Calculated properties

1. monoclinic Mn2O7PV [Cm, No. 8], aluminum-for-manganese substitution (Al_Mn), site fraction 1/8: r2SCAN meta-GGA lattice parameter along the a axis 6.425 angstrom, lattice constant b 8.470 angstrom, cell length c 4.806 angstrom, average nearest-neighbor distance at the 6-coordinate dopant site 1.976 angstrom, change in average atomic volume -1.604 %
2. Ca2LaTaN4 [Pmn21]: r2SCAN meta-GGA lattice parameter along the a axis 7.707 angstrom, lattice constant b 6.747 angstrom, cell length c 5.415 angstrom
3. tetragonal F6MoNb [P4/mmm, No. 123]: r2SCAN meta-GGA lattice parameter along the a axis 5.804 angstrom, cell length c 4.089 angstrom, volumetric mass density 3.652 g/cm3, average nearest-neighbor distance ⟨dNN⟩ 2.046 angstrom, average distance between Nb and its 6 nearest neighbours 2.047 angstrom
4. rhombohedral CaSb2Ti [R3m, No. 160]: r2SCAN meta-GGA lattice parameter along the a axis 4.109 angstrom, cell length c 21.95 angstrom
5. delafossite PdCoO2 [R-3m], Y substituting for Pd, 1 in 7: r2SCAN meta-GGA lattice parameter along the a axis 2.845 angstrom, cell length c 18.05 angstrom, average nearest-neighbor distance at the 2-coordinate dopant site 2.145 angstrom, change in average atomic volume 3.116 %
6. orthorhombic C4Ta3Zr [Pmmm, No. 47], titanium-for-zirconium substitution (Ti_Zr), site fraction 1/4: r2SCAN meta-GGA lattice parameter along the a axis 3.179 angstrom, lattice constant b 4.493 angstrom, cell length c 6.370 angstrom, average nearest-neighbor distance at the 6-coordinate dopant site 2.226 angstrom, change in average atomic volume -1.375 %
7. τ-B6Co23, germanium-for-cobalt substitution (Ge_Co) (next to 3 B), site fraction 1/23: r2SCAN meta-GGA lattice parameter along the a axis 10.42 angstrom, average nearest-neighbor distance at the 3-coordinate dopant site 2.226 angstrom, change in average atomic volume 1.513 %
8. triclinic Ga3Zn7 [P-1, No. 2]: DFT (PBEsol) lattice parameter along the a axis 3.796 angstrom, lattice constant b 5.054 angstrom, cell length c 8.297 angstrom
9. cubic CoMo15 [Pm-3m, No. 221]: r2SCAN meta-GGA lattice parameter along the a axis 6.278 angstrom
10. tetragonal GaPt4Zn3 [I4/mmm, No. 139]: r2SCAN meta-GGA lattice parameter along the a axis 4.021 angstrom, cell length c 14.12 angstrom, volumetric mass density 15.21 g/cm3, average nearest-neighbor distance ⟨dNN⟩ 2.666 angstrom, shortest nearest-neighbor distance 2.661 angstrom
11. alpha-strontium carbodiimide, selenium-for-nitrogen substitution (Se_N) (site 1 of 2), site fraction 1/16: HSE06 hybrid DFT lattice parameter along the a axis 12.81 angstrom, lattice constant b 4.016 angstrom, cell length c 5.441 angstrom, mean nearest-neighbor distance dNN of the dopant site 1.961 angstrom, change in average atomic volume 4.288 %
12. Ta2WN3 [P3], Ti substituting for W, 1 in 6: r2SCAN meta-GGA lattice parameter along the a axis 5.170 angstrom, cell length c 2.888 angstrom, average nearest-neighbor distance at the 6-coordinate dopant site 2.150 angstrom, change in average atomic volume -0.429 %
13. monoclinic HfNi11P [C2/m, No. 12]: r2SCAN meta-GGA lattice parameter along the a axis 4.560 angstrom, lattice constant b 11.35 angstrom, cell length c 5.976 angstrom
14. monoclinic Au2CaCuIn3Y2 [Cm, No. 8]: r2SCAN meta-GGA lattice parameter along the a axis 7.752 angstrom, lattice constant b 13.39 angstrom, cell length c 3.860 angstrom
15. LaNiCu11 [P-1]: r2SCAN meta-GGA lattice parameter along the a axis 4.809 angstrom, lattice constant b 6.362 angstrom, cell length c 6.491 angstrom
16. monoclinic BCaIr [C2/m, No. 12]: r2SCAN meta-GGA lattice parameter along the a axis 6.987 angstrom, lattice constant b 8.903 angstrom, cell length c 6.923 angstrom, volumetric mass density 7.500 g/cm3, average nearest-neighbor distance ⟨dNN⟩ 2.337 angstrom, lattice parameter β (conventional cell) 90.58 deg